Computed values

crystal	system	functional	remark	result
AlN(0001), with NH2 on three in four of the top Al atoms and NH3 on the rest	bis(2,4-dimethylpentadienyl)ruthenium adsorbed, 1.00 nm² cell	r2SCAN+rVV10	the polar slab has an unscreened field	change in surface dipole moment per simulation cell upon adsorption (positive when its positive end faces outward) -0.04 e Å; ZPE correction to E_ads 0.01 eV; adsorption entropy from harmonic vibrational frequencies at 250 °C and 1 bar -181 J/(mol K)
bare TiN(100) surface	butylphosphonic acid adsorbed, surface cell area 1.16 nm²	r2SCAN+rVV10	the adsorbed molecule has all but reacted	change in surface dipole moment per simulation cell upon adsorption (positive when its positive end faces outward) -0.07 e Å; Δφ on adsorption 0.08 eV; ZPE correction to E_ads 0.09 eV; adsorption entropy from harmonic vibrational frequencies at 250 °C and 1 bar -246 J/(mol K)
methyl-functionalized amorphous SiO2 (model of SiOCH) with 2.8 Si-CH3/nm² and 1.4 OH/nm²	TaCl5 adsorbed, surface cell area 1.45 nm²	r2SCAN+rVV10	one patch of a glass that a learned potential made; the slab may have a lower form	change in surface dipole moment per simulation cell upon adsorption (positive when its positive end faces outward) -0.48 e Å; ZPE correction to E_ads 0.03 eV; adsorption entropy from harmonic vibrational frequencies at 250 °C and 1 bar -186 J/(mol K)
Cl-capped silicon (100)-(2×1) surface, one Cl on each atom of the dimers	tricarbonyl(2,3-dimethylbutadiene)ruthenium adsorbed, surface cell area 1.18 nm²	r2SCAN+rVV10	-	change in surface dipole moment per simulation cell upon adsorption (positive when its positive end faces outward) -0.02 e Å; ZPE correction to E_ads 0.01 eV; adsorption entropy from harmonic vibrational frequencies at 250 °C and 1 bar -188 J/(mol K)
clean molybdenum (110) surface	trimethylindium adsorbed, surface cell area 1.12 nm²	r2SCAN+rVV10	-	change in surface dipole moment per simulation cell upon adsorption (positive when its positive end faces outward) 0.66 e Å; Δφ on adsorption -1.08 eV; ZPE correction to E_ads -0.01 eV; adsorption entropy from harmonic vibrational frequencies at 250 °C and 1 bar -181 J/(mol K)
a-MoO3 with 4.1 OH/nm² (Mo native oxide model)	MoCl5 adsorbed, surface cell area 1.46 nm²	r2SCAN+rVV10	one patch of a glass that a learned potential made	change in surface dipole moment per simulation cell upon adsorption (positive when its positive end faces outward) -0.10 e Å; ZPE correction to E_ads 0.01 eV; adsorption entropy from harmonic vibrational frequencies at 250 °C and 1 bar -183 J/(mol K)
clean tungsten (110) surface	H2 adsorbed on a full inhibitor layer of pyridine (bound by pyridine → C5H4N* + ½ H2; 4.7 per nm²), surface cell area 1.48 nm²	r2SCAN+rVV10	-	change in surface dipole moment per simulation cell upon adsorption (positive when its positive end faces outward) -0.01 e Å; Δφ on adsorption 0.02 eV; ZPE correction to E_ads 0.05 eV
Cu2O(100) with 5.6×10¹⁴ cm⁻² bridging OH (copper native oxide model)	H2 adsorbed on a full inhibitor layer of acetylacetone (enol) (bound by Hacac + OH* → C5H7O2* + H2O; 2.8 per nm²), surface cell area 1.43 nm²	r2SCAN+rVV10	-	change in surface dipole moment per simulation cell upon adsorption (positive when its positive end faces outward) 0.00 e Å; ZPE correction to E_ads 0.04 eV; adsorption entropy from harmonic vibrational frequencies at 250 °C and 1 bar -61 J/(mol K)
hydroxylated monoclinic ZrO2(-111), with 4.5 bridging OH per nm², carrying the product of Mo(CO)6 → Mo(CO)5* + CO	H2 adsorbed, 1.33 nm² cell	r2SCAN+rVV10	-	change in surface dipole moment per simulation cell upon adsorption (positive when its positive end faces outward) 0.02 e Å; ZPE correction to E_ads 0.10 eV; adsorption entropy from harmonic vibrational frequencies at 250 °C and 1 bar -98 J/(mol K)
clean copper (111) surface	(diethylamino)trimethylsilane adsorbed, surface cell area 0.88 nm²	r2SCAN+rVV10	-	change in surface dipole moment per simulation cell upon adsorption (positive when its positive end faces outward) 0.47 e Å; Δφ on adsorption -0.95 eV; ZPE correction to E_ads -0.04 eV; adsorption entropy from harmonic vibrational frequencies at 250 °C and 1 bar -182 J/(mol K)
a-HfO2 with an OH site density of 6.7 sites/nm²	1,3-dimethylimidazol-2-ylidene adsorbed, surface cell area 1.19 nm²	r2SCAN+rVV10	one patch of a glass that a learned potential made	change in surface dipole moment per simulation cell upon adsorption (positive when its positive end faces outward) 0.51 e Å; ZPE correction to E_ads 0.07 eV; adsorption entropy from harmonic vibrational frequencies at 250 °C and 1 bar -185 J/(mol K)
amorphous Ta2O5 with 4.7 OH per nm²	MoOCl4 adsorbed, 1.27 nm² cell	r2SCAN+rVV10	includes a surface proton's move; one patch of a glass that a learned potential made; the slab has a lower form	change in surface dipole moment per simulation cell upon adsorption (positive when its positive end faces outward) -0.87 e Å; ZPE correction to E_ads 0.05 eV; adsorption entropy from harmonic vibrational frequencies at 250 °C and 1 bar -181 J/(mol K)
amorphous Si3N4 with 4.3 NH2 and 4.3 NH per nm², carrying the product of N-H* + Ru(EtCp)(dmpd) → N-Ru(EtCp)* + Hdmpd	H2 adsorbed, surface cell area 1.16 nm²	r2SCAN+rVV10	includes a rearrangement of the surface; one patch of a glass that a learned potential made; the precursor's own reaction is doubtful; the reference surface relaxed to a lower form; the slab has a lower form	change in surface dipole moment per simulation cell upon adsorption (positive when its positive end faces outward) 0.22 e Å; ZPE correction to E_ads 0.15 eV; adsorption entropy from harmonic vibrational frequencies at 250 °C and 1 bar -122 J/(mol K)
clean cobalt (0001) surface	MoCl5 adsorbed, surface cell area 0.84 nm²	r2SCAN+rVV10	the adsorbed molecule has a nearly broken bond	change in surface dipole moment per simulation cell upon adsorption (positive when its positive end faces outward) -0.36 e Å; Δφ on adsorption 0.79 eV; ZPE correction to E_ads 0.00 eV; adsorption entropy from harmonic vibrational frequencies at 250 °C and 1 bar -182 J/(mol K)
a-Al2O3 with an OH site density of 7.2 sites/nm²	butylphosphonic acid adsorbed, surface cell area 1.11 nm²	r2SCAN+rVV10	one patch of a glass that a learned potential made; the slab has a lower form	change in surface dipole moment per simulation cell upon adsorption (positive when its positive end faces outward) 0.33 e Å; ZPE correction to E_ads 0.07 eV; adsorption entropy from harmonic vibrational frequencies at 250 °C and 1 bar -270 J/(mol K)
4H-SiC(0001), with one OH on each top Si atom	MoF6 adsorbed, 0.98 nm² cell	r2SCAN+rVV10	an electron probably moves on adsorption; on the hexagonally stacked one of this polytype's two terraces	change in surface dipole moment per simulation cell upon adsorption (positive when its positive end faces outward) -0.29 e Å; ZPE correction to E_ads -0.02 eV; adsorption entropy from harmonic vibrational frequencies at 250 °C and 1 bar -130 J/(mol K)
OH-covered wurtzite CoO(0001) (5.7 bridging OH/nm²) as a model for the native oxide on Co	Mo(CO)6 adsorbed, surface cell area 1.40 nm²	r2SCAN+rVV10	-	change in surface dipole moment per simulation cell upon adsorption (positive when its positive end faces outward) 0.04 e Å; ZPE correction to E_ads 0.01 eV; adsorption entropy from harmonic vibrational frequencies at 250 °C and 1 bar -168 J/(mol K)
clean (100) surface of Si0.5Ge0.5 with p(2×2) ordering of buckled dimers	BCl3 adsorbed, surface cell area 1.22 nm²	r2SCAN+rVV10	one random arrangement of the alloy	change in surface dipole moment per simulation cell upon adsorption (positive when its positive end faces outward) 0.02 e Å; ZPE correction to E_ads 0.00 eV; adsorption entropy from harmonic vibrational frequencies at 250 °C and 1 bar -139 J/(mol K)
a-TiO2 with an OH site density of 4.1 sites/nm²	H2 adsorbed on a full inhibitor layer of trimethoxy(propyl)silane (bound by Si(nPr)(OMe)3 + H* → SiC5H13O2* + CH4O; 2.0 per nm²), surface cell area 1.46 nm²	r2SCAN+rVV10	one patch of a glass that a learned potential made	change in surface dipole moment per simulation cell upon adsorption (positive when its positive end faces outward) 0.04 e Å; ZPE correction to E_ads 0.10 eV; adsorption entropy from harmonic vibrational frequencies at 250 °C and 1 bar -99 J/(mol K)
clean ruthenium (0001) surface	tetrakis(ethylmethylamido)hafnium adsorbed, surface cell area 1.01 nm²	r2SCAN+rVV10	crowded by its periodic images	change in surface dipole moment per simulation cell upon adsorption (positive when its positive end faces outward) 1.16 e Å; Δφ on adsorption -2.13 eV; ZPE correction to E_ads -0.01 eV; adsorption entropy from harmonic vibrational frequencies at 250 °C and 1 bar -305 J/(mol K)